Simulation summary

loss of the cyclic C(CHCH3)CHCHCHCHCH ligand from adsorbed Ru(cyclo-C(CHCH3)CHCHCHCHCH) to the Ru(0001) surface, leaving Ru* by rev-vdW-DF2 (remark: this method missed its lab check) → Ea from the adsorbed reactant 0.36 eV
dissociation of adsorbed CH2NH into adsorbed CH2N and H on Mo(111) by RPBE//rev-vdW-DF2 → Ea from the adsorbed reactant 1.12 eV, transition-state energy relative to the gas-phase reactant -0.48 eV